First-principles data

## fluorite-type CoSi<sub>2</sub>, (111) slab, 15.3 Å thick film
AM05 results
E<sub>vac</sub> − E<sub>F</sub>: 5.0 eV
experimental value: CoSi2 (Fm-3m): work function = 4.4 eV (approximate mid-value of reported values)

## HfSnSe4 [P2/m], sheet, 1 layer
r2SCAN+rVV10 results
E<sub>vac</sub> − E<sub>F</sub>: 6.2 eV

## PtSeTe [P3m1, #156], (11-20) slab, 5.9 Å thick film
PBEsol results
E<sub>vac</sub> − E<sub>F</sub>: 5.1 eV

## Ru, (0001)-cut slab, with a thickness of about 9 Å
PBE results
E<sub>vac</sub> − E<sub>F</sub>: 5.0 eV

## TiSi [Cmmm, #65], (010) slab, 4.1 Å thick film
r2SCAN results
E<sub>vac</sub> − E<sub>F</sub>: 3.6 eV

## Cu<sub>6</sub>Zn [R-3m, #166], (11-20) slab, 3.8 Å thick film
WC results
E<sub>vac</sub> − E<sub>F</sub>: 4.2 eV

## Cu, (111)-cut slab, thickness ~10 Å, Sb replacing the outermost Cu atoms
PBE results
E<sub>vac</sub> − E<sub>F</sub>: 3.5 eV

## ThCr2Si2-type BaPd<sub>2</sub>As<sub>2</sub>, (100) slab, 4.4 Å thick film
PBE results
E<sub>vac</sub> − E<sub>F</sub>: 3.4 eV

## MoN [P6<sub>3</sub>/mmc, #194], (11-20) slab, 5.6 Å thick film
LDA results
E<sub>vac</sub> − E<sub>F</sub>: 4.5 eV
experimental value: MoN (phase not stated): work function = 5.33 eV (capacitor top electrode material)

## NiAs-type SnCu, (11-20) slab, 6.2 Å thick film
PBEsol results
E<sub>vac</sub> − E<sub>F</sub>: 4.4 eV

## rock-salt CdO, (001) slab, 4.7 Å thick film
PBEsol results
remark: doubtful
E<sub>vac</sub> − E<sub>F</sub>: 5.0 eV

## TiNbGe<sub>2</sub>Si<sub>2</sub> [C2, #5], (100) slab, 6.4 Å thick film
PBEsol results
E<sub>vac</sub> − E<sub>F</sub>: 4.3 eV

## AgCuO<sub>2</sub> [C2/m, #12], (010) slab, 7.1 Å thick film
PBE results
E<sub>vac</sub> − E<sub>F</sub>: 5.1 eV

## ordered RuGe<sub>0.5</sub>Si<sub>0.5</sub>, (100)-cut slab, with a thickness of about 10 Å
PBE results
E<sub>vac</sub> − E<sub>F</sub>: 4.6 eV

## Ge3C [P-6m2], (11-20) surface, 5.4 Å film
PBE results
E<sub>vac</sub> − E<sub>F</sub>: 4.5 eV

## Hf<sub>3</sub>SSe<sub>2</sub>Te<sub>3</sub> [Cm, #8], two-dimensional structure, 2L
PBE+D3(BJ) results
remark: doubtful
E<sub>vac</sub> − E<sub>F</sub>: 4.7 eV